First-principles data

hcp Cu in P63/mmc (+1% biaxial strain in the (0001) plane) was studied in PBE (remark: without LO-TO splitting), where its top zone-centre optical mode equals 244 1/cm.